GeNiPt (F-43m), at the lattice parameters of PdPtGe / DFT (LDA) / electronic density of states near the Fermi level (within about 0.2 eV): 0.621 states/eV per atom / mean Fermi velocity ⟨v_F⟩: 4.853 10⁵ m/s / maximum local spin moment: 0.000 μ_B
LaRhSn3 (I4mm) / r2SCAN+rVV10+SOC / electronic density of states near the Fermi level (within about 0.2 eV): 0.334 states/eV per atom
Al3Hf2Rh (R-3m) / LDA (VWN) / electronic density of states near the Fermi level (within about 0.2 eV): 0.821 states/eV per atom
Ba2Ni2In (R-3m), at 2 GPa / DFT-PBEsol / electronic density of states near the Fermi level (within about 0.2 eV): 1.035 states/eV per atom
Hf2Mo (Cmcm), uniaxial strain ε = +1% along [010] / v2-sregTM / electronic density of states near the Fermi level (within about 0.2 eV): 1.133 states/eV per atom
N3Nb2V (Amm2) / AM05 / electronic density of states near the Fermi level (within about 0.2 eV): 0.169 states/eV per atom
HfSnTiW (P4mm) / SOGGA / electronic density of states near the Fermi level (within about 0.2 eV): 0.543 states/eV per atom / mean Fermi velocity ⟨v_F⟩: 3.469 10⁵ m/s
HfV4W (F-43m), on the lattice of TiV4W / DFT-PBEsol / electronic density of states near the Fermi level (within about 0.2 eV): 1.397 states/eV per atom
C2S2Ti3Zr (P3m1) / DFT (LDA) / electronic density of states near the Fermi level (within about 0.2 eV): 0.232 states/eV per atom
AgMg6Pt (I4/mmm) / DFT-r2SCAN / electronic density of states near the Fermi level (within about 0.2 eV): 0.263 states/eV per atom
SrPtAl3 (I4mm) / BLYP / electronic density of states near the Fermi level (within about 0.2 eV): 0.464 states/eV per atom
Al4CdY (Immm) / WC / electronic density of states near the Fermi level (within about 0.2 eV): 0.326 states/eV per atom
AlCV2 MAX phase, (10-10) plane strained biaxially by -0.5% / DFT-r2SCAN / electronic density of states near the Fermi level (within about 0.2 eV): 0.538 states/eV per atom / strain-induced change in total energy: 0.717 meV per atom / average in-plane normal stress (+ tensile, − compressive): -2.036 GPa
Mo4W (C2/m) / vdW-DF2 / electronic density of states near the Fermi level (within about 0.2 eV): 0.682 states/eV per atom
rock-salt TiC (Fm-3m), +1.5% uniaxial strain along [001], other dimensions held / DFT-PBEsol / electronic density of states near the Fermi level (within about 0.2 eV): 0.150 states/eV per atom / mean Fermi velocity ⟨v_F⟩: 5.602 10⁵ m/s / orientationally averaged unscreened plasma frequency: 3.583 eV / free-carrier plasma energy in the ab plane: 3.580 eV / Drude plasma energy ħω_p along the c axis: 3.590 eV / orientation-averaged ρλ product: 23.42 10⁻¹⁶ Ω m²
Al3Cu2Rh (P-3m1) / BLYP / electronic density of states near the Fermi level (within about 0.2 eV): 0.246 states/eV per atom
Al4Ga2Sr (Cmmm) / TM / electronic density of states near the Fermi level (within about 0.2 eV): 0.458 states/eV per atom
AgSn2 (I4/mcm) / DFT-r2SCAN / electronic density of states near the Fermi level (within about 0.2 eV): 0.378 states/eV per atom
V4AuAlC2 (P-6m2) / DFT-HSE06 / electronic density of states near the Fermi level (within about 0.2 eV): 0.368 states/eV per atom
BaGe2Sn2 (I4/mmm) / LDA (VWN) / electronic density of states near the Fermi level (within about 0.2 eV): 0.362 states/eV per atom
AgLiPtSb (F-43m) / DFT (LDA) / electronic density of states near the Fermi level (within about 0.2 eV): 0.290 states/eV per atom / mean Fermi velocity ⟨v_F⟩: 8.370 10⁵ m/s
C3Si7 (R3m) / DFT-PBEsol / electronic density of states near the Fermi level (within about 0.2 eV): 0.241 states/eV per atom
Ag2Cu3Ta (P4mm), P = 16 GPa / DFT (LDA) / electronic density of states near the Fermi level (within about 0.2 eV): 0.459 states/eV per atom
Se2Te2VW (P3m1) / DFT (LDA) / electronic density of states near the Fermi level (within about 0.2 eV): 0.328 states/eV per atom / electron spin polarization in an energy window around E_F: -23.55 % / maximum local spin moment: 0.734 μ_B
STa (R-3m) / SCAN+rVV10 / electronic density of states near the Fermi level (within about 0.2 eV): 0.831 states/eV per atom / mean Fermi velocity ⟨v_F⟩: 5.461 10⁵ m/s
Ba2GeSiZn2 (P-6m2), at the lattice parameters of Ba2Zn2SiSn / DFT-PBEsol / electronic density of states near the Fermi level (within about 0.2 eV): 0.251 states/eV per atom
Au2BaP2 (I4/mmm) / AM05 / electronic density of states near the Fermi level (within about 0.2 eV): 0.223 states/eV per atom
H6In2Zr (P-3m1) / r2SCAN+rVV10 (remark: doubtful) / electronic density of states near the Fermi level (within about 0.2 eV): 0.190 states/eV per atom
CoPtW (Imm2), uniaxial strain ∥ [010]: +2%, transverse dimensions constant / DFT-PBEsol / electronic density of states near the Fermi level (within about 0.2 eV): 0.825 states/eV per atom / mean Fermi velocity ⟨v_F⟩: 3.870 10⁵ m/s / strain-induced change in total energy: 6.820 meV per atom / uniaxial normal stress (compression negative): 7.960 GPa
Fe2NiPt5 (I4/mmm) / WC / electronic density of states near the Fermi level (within about 0.2 eV): 1.045 states/eV per atom / electron spin polarization in an energy window around E_F: -50.26 % / maximum local spin moment: 3.199 μ_B
Ga3AlPBi3 (Pmm2) / DFT (LDA) / electronic density of states near the Fermi level (within about 0.2 eV): 0.079 states/eV per atom
CaLaMg2 (Fm-3m) / DFT-r2SCAN / electronic density of states near the Fermi level (within about 0.2 eV): 0.858 states/eV per atom / mean Fermi velocity ⟨v_F⟩: 3.789 10⁵ m/s / arithmetic mean of the Voigt and Reuss shear moduli: 19.49 GPa / VRH Young's modulus: 48.35 GPa / second-order elastic constant C11: 43.92 GPa / second-order elastic constant C12: 24.61 GPa